Computed values

Bi2 K1 Rb1 Tl4 (R-3m) was studied in PET-OMat-S (machine-learned potential), where its E_f equals -0.17 eV per atom.
When Li2SiO3 (Cmc21) is measured, the formation enthalpy is -1648.1 kJ/mol (298 K). Within optB86b-vdW, Li2SiO3 (Cmc21) (remark: doubtful: it includes the strain energy of another functional's geometry) is found to have an E_f of -2.70 eV per atom.